We ran DFT (r2SCAN) on the (110) face of Sr4RhAg2 in No. 12 (13.2 Å thick) and found that its surface energy per unit area is 0.6 J/m^2.

When the (110) surface of WMn2Si in Fm-3m (8.1 Å film) is calculated with WC (remark: doubtful), the work function Φ is 4.6 eV.

When the (100) face of CsTlCu2Cl4 in No. 23 (11.1 Å thick) is calculated with MACE-MPA-0+D3(BJ) (machine-learned potential), the surface energy per unit area is 0.2 J/m^2.

When Na2CN2 in C2/m is calculated with PET-MAD-S 1.6 (machine-learned potential), the V/N is 13 A^3/atom.

When a gallium dopant on a tin site (GaSn) (4-fold site) in Ca2Rh4Sn3Sb in No. 21 (1 of 9 replaced) is calculated with DFT (r2SCAN), the a-axis lattice constant is 6.324 Å, the unit-cell parameter b is 6.322 Å, the lattice constant c is 10.54 Å, the average distance from the dopant site to its 4 nearest neighbors is 2.508 Å and the volumetric strain based on volume per atom is -1.283 %.

We ran vdW-DF-cx on SnSb4Te7 in No. 164 and found that its computed energy separation between the highest filled and lowest empty states is 0.193 eV.

We ran BEEF-vdW on Mo4GaSe8 in No. 119 (remark: doubtful: the cell's symmetry or starting geometry may have kept it from a lower structure) and found that its N(E) within ~0.4 eV of E_F is 0.533 states/eV per atom and its spin polarisation in the vicinity of the Fermi level is -14.24 %.

We ran DFT-PBEsol on Ti8Ta6Al in No. 148 and found that its bulk modulus B_0 is 146 GPa.

We ran DFT-PBEsol on the (11-20) face of GaAl3PSb3 in No. 160 (8.5 Å thick) and found that its surface energy per unit area is 0.6 J/m^2.

We ran DFT (r2SCAN) on Ir7NiSnGe3 in No. 8 and found that its N(E) within ~0.4 eV of E_F is 0.580 states/eV per atom and its energy of mixing ΔE_mix (reference states: Ir7NiGe4 and Ir7NiSn4, both in space group C2/m) is 18.26 meV/atom.

When Ag14InSn in No. 123 is calculated with DFT (r2SCAN), the a-axis lattice constant is 5.989 Å and the lattice constant c is 8.003 Å.

We ran EAM (force field) on AgPd7 in No. 12 and found that its mixing energy relative to Ag and Pd in the P63/mmc structure is 25.92 meV/atom.

We ran WC on a chlorine dopant on a sulfur site (ClS) in KNa2PO3S in No. 8 (1 of 4 replaced) and found that its total magnetization of the cell is 1 Bohr magnetons and its largest atomic spin magnetic moment is 0.499 Bohr magnetons.

When the (11-20) surface of CoPdNi2 in R3m (7.7 Å film) is calculated with hybrid DFT (HSE06) (remark: doubtful: the run may have ended in a false, metastable or unconverged electronic or spin state), the net magnetic moment μ is 1.0 Bohr magnetons per atom.

We ran WC on the (100) face of Sb2OS2 in No. 36 (3.9 Å thick) (remark: doubtful: the cells may differ in a second way, such as a distortion that only some of them made, so their differences needn't come from the stated change) and found that its E_vac − E_VBM is 5.5 eV.

When the (010) face of Ba3Ag2Sn2 in No. 12 (4.9 Å thick) is calculated with AM05 (remark: doubtful: it includes the strain energy of another functional's geometry), the surface energy per unit area is 0.7 J/m^2.